Computed values

[rev-vdW-DF2] GeSe in Ibam, no. 72: energy relative to the rocksalt structure = 101.1 meV/atom
[PBE+D2] NaCl in P63/mmc, no. 194, initial structure: wurtzite: energy relative to the rocksalt structure = 88.93 meV/atom
[rSCAN] PbTe in P63/mmc, no. 194 (remark: doubtful: it includes the strain energy of another functional's geometry): energy relative to the rocksalt structure = 118.2 meV/atom
[optB88-vdW] GeS in Ibam, no. 72 (remark: doubtful: it includes the strain energy of another functional's geometry): energy relative to the rocksalt structure = 68.59 meV/atom
[PBE] GeSb in P63/mmc (remark: doubtful): energy relative to the rocksalt structure = 28.09 meV/atom
[rVV10] PbSe in I4/mmm, no. 139: energy relative to the rocksalt structure = 1.09 meV/atom
[MACE-MPA-0 (machine-learned potential)] GeTe in Ibam, no. 72 (remark: doubtful: it includes the strain energy of another functional's geometry): energy relative to the rocksalt structure = 105.9 meV/atom
[MACE-MPA-0 (machine-learned potential)] zinc-blende MgS: energy relative to the rocksalt structure = 9.98 meV/atom
[MACE-MPA-0 (machine-learned potential)] ScN in P-6m2: energy relative to the rocksalt structure = 530.0 meV/atom
[PBE] sodalite-type MgO (remark: doubtful: it includes the strain energy of another functional's geometry): energy relative to the rocksalt structure = 131.2 meV/atom
[r²SCAN] AgCl in F-43m, no. 216 (remark: doubtful: it includes the strain energy of another functional's geometry): energy relative to the rocksalt structure = 54.03 meV/atom
[LDA] delta′-NbN (remark: doubtful: it includes the strain energy of another functional's geometry): energy relative to the rocksalt structure = -175.1 meV/atom